formula & space group & case & expt. & functional & remark & result \\
\hline
Si6CN7 & P-3 & far pair & - & PBEsol+D3 & doubtful: the moment doesn't fit the electron count, so bands are partly filled on this k-mesh & calculated width of the largest electronic gap close to EF 2.584 eV; calculated E_LUMO − E_HOMO 0.000 eV \\
HfTiO4 & Pc & neutral Ti vacancy, 24-atom cell & HfTiO4 (orthorhombic, Pbcn): optical gap = 3.42 eV (nanostructure, nanocrystalline sputtered film, allowed indirect transition, optical transmission) & DFT (PBEsol) & - & calculated width of the largest electronic gap close to EF 2.400 eV; calculated E_LUMO − E_HOMO 0.000 eV \\
orthorhombic Hf2ZrTiO8 & Cmmm & Ti_Hf⁰, periodic cell with 24 atoms & - & B3LYP & - & calculated width of the largest electronic gap close to EF 4.233 eV; calculated E_LUMO − E_HOMO 4.233 eV \\
cubic BaF2 & - & K_Ba, 1 in every 8 substituted & undoped BaF2 (Fm-3m): band gap = 10.59 eV & DFT (PBE) & - & calculated width of the largest electronic gap close to EF 6.709 eV; calculated E_LUMO − E_HOMO 0.000 eV \\
monoclinic Al2B3N5 & Cm & V_N⁰ (site 5 of 5), periodic cell with 30 atoms & - & HSEsol & - & calculated width of the largest electronic gap close to EF 1.544 eV; calculated E_LUMO − E_HOMO 1.001 eV; total spin moment ms of the cell 1 μ_B; maximum local spin moment 0.144 μ_B \\
trigonal Mg3Cd3SeTe5 & P3m1 & V_Te⁰ (site 1 of 5), periodic cell with 36 atoms & - & hybrid DFT (HSE06) & - & calculated width of the largest electronic gap close to EF 1.659 eV; calculated E_LUMO − E_HOMO 1.659 eV \\
trigonal Li5CuCl6 & P3m1 & V_Cl⁰ (site 4 of 6), periodic cell with 36 atoms & - & DFT (PBE) & - & calculated width of the largest electronic gap close to EF 1.082 eV; calculated E_LUMO − E_HOMO 0.559 eV \\
monoclinic RbCOF3 & P2_1/c & - & - & DFT (PBEsol) & - & calculated width of the largest electronic gap close to EF 6.342 eV; calculated E_LUMO − E_HOMO 6.342 eV \\
SiGe & Pmma & - & Si0.5Ge0.5 (alloy, amorphous): optical gap = 1.45 eV (film, hydrogenated a-Si,Ge:H, about 50 at.% Ge, glow discharge, Tauc plot) & AM05 & - & calculated width of the largest electronic gap close to EF 0.333 eV; calculated E_LUMO − E_HOMO 0.333 eV \\
rhombohedral MnNiTi2O6 & R3 & V_Mn⁰, periodic cell with 40 atoms & - & HSEsol & doubtful & calculated width of the largest electronic gap close to EF 1.111 eV \\
rhombohedral HfSiC2 & R3m & Sb_Si, +2.25% biaxial strain in the (0001) plane (indexed on the ordered cell), 1 in 7 & - & DFT (PBE) & - & calculated width of the largest electronic gap close to EF 1.067 eV; calculated E_LUMO − E_HOMO 0.000 eV \\
rhombohedral InAlO3 & R32 & - & - & WC & - & calculated width of the largest electronic gap close to EF 2.398 eV; calculated E_LUMO − E_HOMO 2.398 eV \\
HfS2 & - & Sb_S in a sheet, dopant: Sb, 7.14% & - & hybrid DFT (HSE06) & doubtful & calculated width of the largest electronic gap close to EF 0.674 eV; total spin moment ms of the cell 1 μ_B \\
monoclinic Ge3Si3N8 & Pm & - & - & PBE+D3(BJ) & - & calculated width of the largest electronic gap close to EF 3.343 eV; calculated E_LUMO − E_HOMO 3.343 eV \\
tetragonal GaAs & I-4m2 & V_As⁰, 32-atom supercell at -3% (001) epitaxial strain & undoped GaAs (phase not stated): band gap = 1.4 eV (cesiated surface) & DFT (PBE) & - & calculated width of the largest electronic gap close to EF 0.401 eV; calculated E_LUMO − E_HOMO 0.000 eV \\
orthorhombic GeSi3O8 & Cmmm & V_O⁰ (site 2 of 3), periodic cell with 24 atoms & - & DFT (PBEsol) & - & calculated width of the largest electronic gap close to EF 2.658 eV; calculated E_LUMO − E_HOMO 2.658 eV \\